First-principles data

* trigonal ZnScO (P-3, #147): r2SCAN mass density 5.02 g/cm³, energy relative to competing phases 73 meV/atom, cohesive energy Ec 5.01 eV per atom, total density of states (TDOS) at EF 0.25 per eV per atom
* rhombohedral Bi2Sb2Te3 (R-3m, #166): rev-vdW-DF2 mass density 7.35 g/cm³, energy relative to competing phases 5 meV/atom, total density of states (TDOS) at EF 0.02 per eV per atom
* Y2PtO5 (P21/c), no spin: r2SCAN mass density 7.44 g/cm³, cohesive energy Ec 6.19 eV per atom
* tetragonal ordered K0.5Na0.5Se (P-421m, #113): r²SCAN+rVV10 mass density 2.74 g/cm³, cohesive energy Ec 2.79 eV per atom
* monoclinic Mg3MnScN4 (C2/m, #12): r2SCAN mass density 3.62 g/cm³, energy relative to competing phases 124 meV/atom, cohesive energy Ec 4.54 eV per atom, total density of states (TDOS) at EF 0.14 per eV per atom
* trigonal Pd3Sb2S6 (P-3m1, #164): vdW-DF3-opt2 mass density 5.53 g/cm³, total density of states (TDOS) at EF 0.17 per eV per atom
* tetragonal Sn3NbTe5 (I-4, #82): r²SCAN+rVV10 mass density 6.55 g/cm³, energy relative to competing phases 119 meV/atom, cohesive energy Ec 3.55 eV per atom, total density of states (TDOS) at EF 0.44 per eV per atom
* hexagonal NbCo2P3 (P-6m2, #187): r²SCAN+rVV10 mass density 6.45 g/cm³, cohesive energy Ec 5.24 eV per atom, total density of states (TDOS) at EF 0.56 per eV per atom
* CoIn2 (Fddd): r2SCAN mass density 8.64 g/cm³, energy relative to competing phases 55 meV/atom, cohesive energy Ec 3.13 eV per atom, total density of states (TDOS) at EF 0.50 per eV per atom; vs lab value: density 8.68 g/cm³ (CuMg2 type)
* rhombohedral Mg7NiMn6O14 (R-3, #148): r²SCAN+U mass density 4.64 g/cm³, energy relative to competing phases 21 meV/atom
* monoclinic W3Al8 (C2/m, #12): r2SCAN mass density 7.77 g/cm³, energy relative to competing phases -6 meV/atom, cohesive energy Ec 4.99 eV per atom, total density of states (TDOS) at EF 0.06 per eV per atom
* Cu4O (C2/m): r2SCAN mass density 7.99 g/cm³, energy relative to competing phases 43 meV/atom, cohesive energy Ec 3.95 eV per atom, total density of states (TDOS) at EF 0.27 per eV per atom